r2SCAN+rVV10 gives the etch step (*O)SnF3 + HCl(g) → *OH + SnClF3(g) (HCl breaking the last Sn-O back bond; once the site has reacted with 2 HF; Sn in place of the reacting Si atom; the site also has a dative bond to *OH) on α-cristobalite SiO2(101) with 4.9 single silanols per nm² (1.63 nm² cell) (remark: the saddle covers only part of the step; charges from the smooth valence density) a q_Bader(reacting Sn) at the TS of 2.68 e, a q_Bader(reacting Cl) at the TS of -0.55 e and a q_Bader(reacting H) at the TS of 0.51 e.
r2SCAN+rVV10 gives O2/GaN(10-10), clean surface (molecular adsorption, coverage 1.01 nm⁻²) a net atoms-in-molecules (Bader) charge on the adsorbate of -0.87 e, a ΔE_vac on adsorption of 0.71 eV and an adsorbate magnetic moment, Hirshfeld spin analysis, magnitude of 0.00 μ_B.
r2SCAN+rVV10 predicts that P42/nmc-phase Hf0.5Zr0.5O2 whose cation sites are 6.25% Sc and whose O sites are 1.56% vacant, the vacancies compensating the dopant (polar-phase (111) in-plane lattice, ε_∥ = 0%, this phase in its lowest-energy epitaxial orientation, single quasirandom Hf15Zr15Sc2O63 supercell) has an effective coordination number of O of 3.4 and a mean bond distance of O to its bonded neighbours of 2.146 Å.
rev-vdW-DF2 gives Si2H6 on unpassivated, bare W(110) (coverage 0.88 per nm², reacted: split into 2 × SiH3 (on W), 1 Si-Si bond opened) (remark: the same calculation in r2SCAN+rVV10 missed its lab check; other products may be lower) an energy of reactive adsorption from the gas phase, negative for exothermic adsorption of -4.93 eV.
binary-encounter-Bethe (BEB) theory on Hartree-Fock orbitals with an ωB97M-V threshold gives gaseous Si(NEtMe)(OMe)2 (name: (ethylmethylamido)dimethoxosilicon) (remark: not checked against measurements) a maximum total electron-impact ionization cross section of 21.2 Å² and an electron energy at which the ionization cross section peaks of 80 eV.
scalar-relativistic LDA gives an isolated system of one neutral silicon atom and one neutral thallium atom (zero of energy at infinitely separated atoms, lowest electronic state obtained) (remark: not checked against measurements) a V(r = 0.25 Å) of 10533.3 eV, a V(r = 0.3 Å) of 6758.8 eV, a V(r = 0.35 Å) of 4558.4 eV, a V(r = 0.4 Å) of 3180.5 eV, a V(r = 0.45 Å) of 2265.8 eV and a V(r = 0.5 Å) of 1645.8 eV.
hybrid DFT (HSE06) gives YCuAl (P-62m) (r2SCAN-optimized geometry) a resistivity–mean free path product for transport along a, constant-λ approximation of 17.2 ×10⁻¹⁶ Ω m², a resistivity–mean free path product for transport along c, constant-λ approximation of 11.5 ×10⁻¹⁶ Ω m² and a ρλ product (constant mean free path, from the direction-averaged conductivity) of 14.8 ×10⁻¹⁶ Ω m².
transition-state theory on r2SCAN+rVV10 predicts that the reaction Ru(EtCp)2 → C14H17Ru* + H* (by C-H scission, on the surface's metal atoms; Ru(EtCp)2 = bis(ethylcyclopentadienyl)ruthenium) on bare (100) face of TiN (10 Pa gas pressure, 1.16 nm² cell) (remark: this method missed its lab check on sticking probabilities; assumes that the H is carried off; crowded by its periodic images; its electronic state is in doubt) has a log10 of net reaction events per site per second at 150 °C, disregarding competing reactions of -3.4, a log10 of net reaction events per site per second at 250 °C, disregarding competing reactions of -2.9, a log10 of net reaction events per site per second at 350 °C, disregarding competing reactions of -2.6 and a log10 of net reaction events per site per second at 450 °C, disregarding competing reactions of -2.3.